DFT results

[r²SCAN+rVV10] hydroxylated monoclinic ZrO2(-111), with 4.5 bridging OH per nm², reaction [C6H5N]H* + HfCl4 → [C6H5N]HfCl3* + HCl at a full inhibitor layer of aniline (bound by aniline + OH* → C6H6N* + H2O; 2.3 per nm²), 1.33 nm² cell (remark: not checked against measurements; a higher saddle may lie on the way; from a constrained structure, not a true saddle; the true top may be higher): transition-state energy (relative to the separated reactants) = -0.47 eV, activation barrier (from the adsorbed state) = 1.11 eV
[r²SCAN] interstitial N at the metastable form of the Σ5 (310)[001] symmetric tilt grain boundary in θ-CuAl2, site of lowest segregation energy, one solute atom per 0.91 nm² (remark: a lower structure may exist): shortest N-Al distance from the solute = 1.88 Å, Voronoi volume of the N solute = 11.4 Å³
[r²SCAN with a full core hole] amorphous InGaZnO4 (cooled at 3 K/ps), O atom (neighbours In at 2.05 Å (which has 6 O), In at 2.06 Å (6 O), In at 2.34 Å (6 O)), defect-free, quenched sample 4, 1 eV broadening, energy scale calibrated to ZnO's measured peak (remark: not checked against measurements; a learned potential made the glass): peak cross-section of the O K-edge absorption (1st of 3 peaks) = 1.08 Mb, peak cross-section of the O K-edge absorption (2nd of 3 peaks) = 0.75 Mb, peak cross-section of the O K-edge absorption (3rd of 3 peaks) = 0.42 Mb
[LAK on r²SCAN geometries] SnO2 (P42/mnm) with Nb on 4.17% of the Sn sites (1.1×10²¹ cm⁻³), periodic array of neutral dopants, at the undoped r2SCAN lattice, no spin-orbit coupling (remark: not checked against measurements; dopant states pin the Fermi level, so the carrier count is an estimate): Fermi level above the conduction band edge (undoped host with as many electrons in rigid bands) = 0.334 eV, density of states at the Fermi level (undoped host with as many electrons in rigid bands) = 5.6e+20 per eV per cm³